First-principles data

compound, symmetry, system, functional, result
orthorhombic La3RhSe2, "Immm, No. 71", spin-orbit: if heavy, r2SCAN, "ω_log (r2SCAN, with any SOC correction) 9.0 meV; intrinsic London penetration depth from r²SCAN, with any correction for spin-orbit coupling 86 nm; r2SCAN superconducting coherence length in the clean limit, including any spin-orbit correction 366 nm; r2SCAN λ⟨ω²⟩ with spin-orbit correction where applied 59 meV²"
Sc4BS3, R-3m, spin-orbit: if heavy, r2SCAN, "ω_log (r2SCAN, with any SOC correction) 22.7 meV; intrinsic London penetration depth from r²SCAN, with any correction for spin-orbit coupling 81 nm; r2SCAN superconducting coherence length in the clean limit, including any spin-orbit correction 14 nm; r2SCAN pairing gap variation over the Fermi surface, with spin-orbit correction if any 46 %; r2SCAN λ⟨ω²⟩ with spin-orbit correction where applied 792 meV²"